Ta₃TiC₂Sn₂ (112̄0) [No. 156], 8.0 Å film; HSE06; density of states within about 0.2 eV of the Fermi level 0.404 states/eV per atom
TaMg₂N₃ (110) [No. 15], 14.9 Å film; HLE17; ionization energy 5.23 eV
SbFeO₂F₂ [No. 15], Ge at the Sb position, 1 in 6; HSE06; calculated widest gap near the Fermi level 1.675 eV; calculated gap between filled and empty levels 0.068 eV; net spin moment of the cell 0.999 μB; largest spin moment on one atom 4.294 μB
Ti₂Sc₂N₃ [No. 2], P at the N position (next to 3 Sc and 3 Ti), 1 in 15; GAM; density of states within about 0.4 eV of the Fermi level 0.412 states/eV per atom